[r2SCAN+rVV10] amorphous hydrogenated silicon carbonitride (a-SiCN:H) containing 39 at.% hydrogen (Si36N22C28H54 model), reaction Si-H + HCl → Si-Cl + H2 of one molecule with one Si-H bond, Si–H 1.49 Å, one bond taken as typical, target Si bearing 1 H, 2 N and 1 C, outgoing H linked to 1 Si (remark: this method missed its lab check on reaction energies; the glass is a bond-switching model): G(products) − G(reactants) at 25 °C with the by-product in the gas phase and each gas at 1 bar = -0.90 eV, G(products) − G(reactants) at 400 °C with the by-product in the gas phase and each gas at 1 bar = -0.80 eV, G(products) − G(reactants) at 900 °C with the by-product in the gas phase and each gas at 1 bar = -0.71 eV
[r2SCAN+rVV10] organosilicate glass (SiCOH) with CH3/Si = 2/3 (Si27C18O45H54 model), reaction Si-CH3 + HBr → Si-Br + CH4 of one molecule with one Si-CH3 bond, a single 1.85 Å bond, picked for its low product energy, between the attacked Si (bound to 3 O, 1 C) and the leaving C (bound to 3 H, 1 Si, angles to the bond 111°, 111°, 111°) (remark: this method missed its lab check on reaction energies; the glass is a bond-switching model): G(products) − G(reactants) at 25 °C with the by-product in the gas phase and each gas at 1 bar = -0.99 eV, G(products) − G(reactants) at 400 °C with the by-product in the gas phase and each gas at 1 bar = -0.95 eV, G(products) − G(reactants) at 900 °C with the by-product in the gas phase and each gas at 1 bar = -0.86 eV